First-principles data

## amorphous Si₂N₂O surface with 1.7 NH₂/nm², 3.4 OH/nm² and 3.4 NH/nm², etch step (*N)(*O)2Si(OH) + H2O(g) + H2O(g) → (*N)(*O)Si(OH)2 + *OH + H2O(g) (H2O breaking the Si-O back bond, with a second H2O as the proton's relay), at the Si that starts bonded to O at 1.62, O at 1.63, O at 1.63 and N at 1.71 Å, whose 1.63 Å bond breaks, 1.18 nm² cell
RPBE//r²SCAN+rVV10 results
remark: not checked against measurements; a better way to the gas may need less; its edge-sharing tetrahedra may be unusually reactive; one patch of a glass that a learned potential made; one site of one small amorphous model; the surface is metastable, as it has a lower form
desorption energy of the gas-phase product: 0.47 eV

## fluorinated monoclinic HfO₂(1̄11) surface at a F coverage of 18.3 nm⁻², ligand transfer F* + CH3COOH → CH3COO* + HF, which hands CH3COO to a top Hf atom (originally bonded to 5 F and 3 O), 1.31 nm² cell
HSE06-D3(BJ)//r²SCAN+rVV10 results
remark: not checked against measurements; includes a rearrangement after desorption; other bonds change too; the ligand ends on another atom; the starting site has a lower form; the surface is metastable, as it has a lower form
E_des of the gaseous product: -0.21 eV

## Ge(111) whose top-layer Ge atoms each carry one H, etch step (*Ge)2GeI2 → the surface without it + GeI2(g) (GeI2 leaving; once the site has reacted with 1 HI), 1.25 nm² cell
rev-vdW-DF2//r²SCAN+rVV10 results
remark: r2SCAN+rVV10 missed its lab check on desorption; the product is barely a minimum
E_des of the gaseous product: 0.54 eV

## otherwise H-covered Al₀.₅Ga₀.₅N(0001) surface, reaction NH2* + H* → NH3(g) (recombinative desorption) at two neighbouring top atoms (Ga-NH2 and Ga-H), H on three top atoms in four, 1.02 nm² cell
HSE06-D3(BJ)//r²SCAN+rVV10 results
remark: not checked against measurements; one random arrangement of the alloy; the surface rearranged as it relaxed
gaseous product desorption energy: 1.93 eV

## bare rutile-phase TiO₂(110) slab, etch step *Ti + *OH + HF(g) → *Ti-F + H2O(g) (HF turning OH into H2O; once the site has reacted with 1 HF), 1.15 nm² cell
ωB97M-V//r²SCAN+rVV10 results
remark: not checked against measurements; a better way to the gas may need less; sensitive to the slab's thickness
E_des of the gaseous product: 1.75 eV

## Si(100)-(2×1), with one H on each dimer atom, reaction Si-H* + VOCl3 → Si-VOCl2* + HCl (ligand exchange on a hydrogen-ended surface), 1.18 nm² cell
HSE06-D3(BJ)//r²SCAN+rVV10 with a ωB97M-V cluster correction results
remark: not checked against measurements; includes a rearrangement after desorption
product desorption energy: -0.31 eV

## F-terminated wurtzite ZnO(101̄0) with 11.9 F/nm², ligand transfer F* + SiHCl3 → Cl* + SiHFCl2, which hands Cl to a top Zn atom (originally bonded to 4 F and 1 O), 1.34 nm² cell
RPBE//r²SCAN+rVV10 results
remark: not checked against measurements; includes a rearrangement after desorption; the by-product is still bonded; the ligand ends on another atom; the surface is metastable, as it has a lower form
E_des of the gaseous product: -2.69 eV

## α-cristobalite SiO2(101) with 4.9 single silanols per nm², reaction O-AlMe2* + H2 → O-AlHMe* + CH4 (co-reactant's ligand exchange; following O-H* + AlMe3 → O-AlMe2* + CH4; the grafted Al is bonded to one O and one OH of the surface), 1.63 nm² cell
r²SCAN+rVV10 results
remark: not checked against measurements; includes a rearrangement after desorption
gaseous product desorption energy: -0.50 eV

## adsorbate-free bixbyite In₂O₃(111), etch step *OH + *OH → *O + H2O(g) (H2O forming from OH and a neighbouring OH; once the site has reacted with 2 HCl), 1.78 nm² cell
rev-vdW-DF2//r²SCAN+rVV10 results
remark: not checked against measurements; a better way to the gas may need less; the product is barely a minimum
desorption energy of the gas-phase product: 1.13 eV

## (110) face of In₀.₅Ga₀.₅As with no preadsorbed species, etch step *Ga + *AsH2 + HCl(g) → *Ga-Cl + AsH3(g) (HCl turning AsH2 into AsH3, with its Cl going to Ga; once the site has reacted with 2 HCl), 1.46 nm² cell
rev-vdW-DF2//r²SCAN+rVV10 results
remark: not checked against measurements; a better way to the gas may need less; includes a rearrangement after desorption; the alloy is an ordered stand-in
desorption energy of the gas-phase product: -0.45 eV

## LiF (100) surface, ligand transfer F* + Si(CH3)4 → CH3* + SiF(CH3)3, which hands CH3 to a top Li atom (originally bonded to 5 F), 1.18 nm² cell
ωB97M-V//r²SCAN+rVV10 results
remark: not checked against measurements; includes a rearrangement after desorption
E_des of the gaseous product: -0.68 eV

## pristine (110) facet of rutile-phase SnO₂, etch step *OH + *OH → *O + H2O(g) (H2O forming from OH and a neighbouring OH; once the site has reacted with 2 HF), 1.29 nm² cell
r²SCAN+rVV10 results
remark: not checked against measurements; a better way to the gas may need less; sensitive to the slab's thickness
desorption energy of the gas-phase product: 2.23 eV

## clean m-WO₃(001), etch step *W + *OH + HBr(g) → *W-Br + H2O(g) (HBr turning OH into H2O; once the site has reacted with 1 HBr), 1.08 nm² cell
HSE06-D3(BJ)//r²SCAN+rVV10 results
remark: not checked against measurements; a better way to the gas may need less
E_des of the gaseous product: 0.96 eV

## bare RuO2(110), etch step *Ru + *OH + HF(g) → *Ru-F + H2O(g) (HF turning OH into H2O; once the site has reacted with 1 HF), 1.18 nm² cell
rev-vdW-DF2//r²SCAN+rVV10 results
remark: not checked against measurements; a better way to the gas may need less; its electronic state is in doubt; r2SCAN+rVV10's magnetism here may be an artefact
E_des of the gaseous product: 2.21 eV

## (100) face of MgO with no preadsorbed species, etch step *Mg + *OH + HCl(g) → *Mg-Cl + H2O(g) (HCl turning OH into H2O; once the site has reacted with 1 HCl), 1.41 nm² cell
r²SCAN+rVV10 results
remark: not checked against measurements; includes a rearrangement after desorption; the product is barely a minimum
desorption energy of the gas-phase product: 0.30 eV

## otherwise clean InAs(110), reaction C2H5* → H* + C2H4(g) (β-hydride elimination; the group's β H atom goes to a surface As atom that is three or more bonds from its site) at two bonded surface atoms (In-C2H5 and bare As), 1.57 nm² cell
RPBE//r²SCAN+rVV10 results
remark: not checked against measurements
product desorption energy: -0.10 eV

## AlN(101̄0), outermost Al atoms each bonded to one NH₂, outermost N atoms each bonded to one H, reaction N-H* + AlHMe2 → N-AlMe2* + H2 (first ligand exchange), 0.93 nm² cell
r²SCAN+rVV10 results
remark: not checked against measurements; includes a rearrangement after desorption
product desorption energy: -1.11 eV